Compound & Symmetry & Theory & Remark & Formation energy [eV per atom] \\
\hline
AgCdBi & C2/m & MACE-MPA-0 (machine-learned potential) & doubtful: it relaxed to a cell whose proportions differ from the given one's by over 8% & 0.1 \\
CsKRbLaI$_6$ & R3, rhombohedral & mBEEF & - & -1.8 \\
Ba$_2$ScSnO$_6$ & Fm$\bar{3}$m, cubic & r²SCAN & - & -2.8 \\
FeNbF$_6$ & Fm$\bar{3}$m, cubic & GGA-PBEsol & - & -2.6 \\
La$_2$AlPtGe$_2$ & Pc, monoclinic & HSE & - & -1.0 \\
CdZnTe$_2$ & Cm, monoclinic & r²SCAN & - & -0.6 \\
CdSnPAs & R3m & GGA-PBEsol & - & -0.1 \\
CsLi$_5$Bi$_2$ & P3m1, trigonal & HSE & - & -0.6 \\
Na$_2$YSbS$_4$ & P2/m, monoclinic & r²SCAN & - & -1.5 \\
Hf$_4$AuSnN$_2$ & P$\bar{6}$m2, hexagonal & PET-OMat-S (machine-learned potential) & - & -1.1 \\
SrAuAs & P6$_3$/mmc, hexagonal & PET-MAD-S 1.6 (machine-learned potential) & - & -1.1 \\
LaNi$_2$B$_2$C & I4/mmm, tetragonal & vdW-DF & doubtful: it includes the strain energy of another functional's geometry & -0.5 \\
Na$_3$LiCu$_4$S$_4$ & C2/m, monoclinic & r2SCAN+D3(BJ) & - & -0.8 \\
Sr3AgPd2Zn3Ga3 & Cm & vdW-DF2 & - & -0.5 \\
Y3RuAu2 & P4/mmm & GGA-PBEsol & - & -0.7 \\
LiSnN & P6$_3$mc, hexagonal & SevenNet-l3i5 (machine-learned potential) & - & -0.2 \\
YLuNb$_2$O$_8$ & Cm, monoclinic & HSE & - & -3.2 \\
La6As3PSe2 & C2 & GGA-PBEsol & - & -1.8 \\
BeZn$_5$Se$_6$ & P3m1, trigonal & PET-MAD-S 1.6 (machine-learned potential) & - & -0.9 \\
ZnScGaSe$_3$Te & P1, triclinic & MACE-MPA-0+D3(BJ) (machine-learned potential) & - & -0.8 \\
Mg$_2$Zn$_2$TeS$_3$ & Cm, monoclinic & HSE & - & -1.1 \\
RbBeP & P$\bar{6}$m2, hexagonal & DFT-LDA & - & -0.4 \\
SrAgGa3 & I4mm & MACE-MPA-0 (machine-learned potential) & - & -0.4 \\
Mg2CdO3 & Immm & r²SCAN & - & -2.3 \\